Computed values

We ran TASK on an O vacancy near the interface of SiO2 on Si(001) under 1.5% biaxial compression (a-SiO₂ side, 2.7 Å from interface 1, site with 2 Si nearest neighbors) (remark: one site in one model; shallow levels aren't counted) and found that its single stable charge state over the full range of EF in the Si gap is 0.00 e.
When a Si dangling bond with two Si back bonds and one O back bond near the Si(001)/HfO₂ interface after H addition (0.6 Å deep in Si, interface 2, bottom Si(001)/HfO₂ interface) is calculated with HISS (remark: one site in one model; shallow levels aren't counted; a lower structure may be missing), the single stable charge state over the full range of EF in the Si gap is 0.00 e.
We ran HISS on a Si dangling bond (backed by three Si, a model of the Pb1 centre) with added SH near the interface of Si₄O₅N₂ layer on Si(001) (at a depth of 1.1 Å in the Si from interface 2) (remark: one site in one model; shallow levels aren't counted; a lower structure may be missing) and found that its single stable charge state over the full range of EF in the Si gap is 0.00 e.